| crystal | space group | functional | remark | result |
|---|---|---|---|---|
| MgCdTe2 | P-4m2 | PBEsol | - | mean electron effective mass 0.12 m_e |
| BaPd2P2 | I4/mmm | LDA | - | volume 18 Å³/atom |
| Na | C2/m | EAM (force field) | doubtful: it relaxed to a cell whose proportions differ from the given one's by over 8% | energy relative to the bcc structure -11.94 meV/atom |
| L10 NiCu | - | PET-OMAD-S (machine-learned potential) | - | volume 11 Å³/atom |